DFT-PBEsol predicts that diffusion of the pair of substitutional Mn and a vacancy on Al sites along the Σ5 (310)[001] symmetric tilt grain boundary in L12 Al3Sc (remark: not checked against measurements) has a defect segregation energy with respect to bulk Al3Sc (negative = bound) of -2.42 eV.